crystal & space group & case & theory & remark & result \\
\hline
YInSe$_{3}$ & R3m, #160 & sheet, 3L & LDA & doubtful & work function 3.96 eV \\
K2Pd3Se4 & Fmmm & - & SevenNet-0 (machine-learned potential) & without LO-TO splitting & top optical phonon 214 cm⁻¹ \\
Sn$_{3}$S$_{4}$Se$_{2}$ & C2/m, #12 & - & rev-vdW-DF2 & doubtful & mean electron mass 0.33 electron masses \\
Pt$_{4}$Cu$_{3}$Al & C2/m, #12 & gold atom occupying a platinum lattice site ($\mathrm{Au_{Pt}}$), sublattice concentration 1/16 & AM05 & doubtful: it includes the strain energy of another functional's geometry & substitution energy 0.39 eV \\
SrNiGe2 & R-3m & neutral Ge-on-Ni antisite, 32-atom cell, from the pure elements & r²SCAN & - & defect formation energy 1.44 eV \\
Ga$_{2}$Sn$_{2}$Bi & P4/mbm, #127 & (100) surface, 4.3 Å slab & PBEsol & - & density of states within about 0.2 eV of the Fermi level 0.551 states/eV per atom \\
Pb2Sn2SeTe3 & C2/m & - & r²SCAN & - & lattice constant a 14.93 Å; lattice constant b 4.504 Å; lattice constant c 7.785 Å; density 7.175 g/cm³; mean distance to the nearest neighbour 3.122 Å; β of the conventional cell 100.0 ° \\
ordered FeGe$_{0.5}$Si$_{0.5}$ & P4/mmm, #123 & antimony atom occupying a silicon lattice site ($\mathrm{Sb_{Si}}$), sublattice concentration 1/8 & r2SCAN+SOC & - & substitution energy 3.21 eV \\
LiGeBiTe$_{3}$ & P3m1, #156 & tin atom occupying a bismuth lattice site ($\mathrm{Sn_{Bi}}$), sublattice concentration 1/4 & r²SCAN & - & substitution energy 0.29 eV \\
Co$_{4}$Pd$_{3}$Mn$_{2}$ & C2/m, #12 & - & HSE06 & - & net moment 1.86 μB per atom \\
Li$_{2}$ZnSi & F$\bar{4}$3m, #216 & (110) surface, 8.5 Å slab & r²SCAN & - & work function 3.04 eV \\
GeTiSe$_{3}$ & R$\bar{3}$, #148 & sheet, 2L & rVV10 & - & electron affinity 5.12 eV \\
MgTiO3 & P-1 & (010) surface, 9.7 Å film & r2SCAN+D3(BJ) & - & surface energy 1.30 J/m² \\
ordered Mg$_{0.2}$Cd$_{0.2}$Hg$_{0.6}$Te & Imm2, #44 & - & PBEsol & - & shear modulus (Hill average) 13.21 GPa; Young's modulus (Hill average) 35.73 GPa; Poisson's ratio (Hill average) 0.353; longitudinal speed of sound in a polycrystal 2.950 km/s; transverse speed of sound in a polycrystal 1.407 km/s; elastic Debye temperature 145.1 K \\
Ba2Mg6Ge3 & P-62m & - & PBEsol & - & density of states within about 0.4 eV of the Fermi level 0.392 states/eV per atom \\
ordered BaN$_{3}$Br$_{0.5}$Cl$_{0.5}$ & Pm, #6 & - & HSE06 & - & density 3.869 g/cm³; mean distance to the nearest neighbour 1.936 Å; lattice constant a 5.665 Å; lattice constant b 4.548 Å; lattice constant c 8.045 Å; β of the conventional cell 101.0 ° \\